Calculated properties

At the PBEsol level, NaBiTi2O6 (C2/m) shows a calculated energy gap of 2.8 eV. In the lab, Na0.5Bi0.5TiO3 (alloy, R3c) shows an optical gap of 3.03 eV (ceramic, direct-gap Tauc extrapolation, UV-visible Tauc plot).

At the r2SCAN+D3(BJ) level, Rb2NbSeCl5 (I4mm) shows a formation enthalpy of -1.8 eV atom⁻¹.